{"compound": "tetragonal LaVNiP2 (100)", "space_group": "I-4m2", "system": "3.8-Å-thick slab", "method": "HSE06", "net spin moment [μ_B/atom]": 0.40}
{"compound": "trigonal Ni2H", "space_group": "P-3m1", "method": "HSE12s", "net spin moment [μ_B/atom]": 0.65}
{"compound": "cubic Ba2LaRhO6 (110)", "space_group": "Fm-3m", "system": "6.0-Å-thick slab", "method": "PBEsol", "net spin moment [μ_B/atom]": 0.20}
{"compound": "NpSb", "space_group": "Fm-3m", "system": "(001) surface, 9.2 Å film", "method": "PBEsol+D3(BJ)-ATM", "net spin moment [μ_B/atom]": 1.99}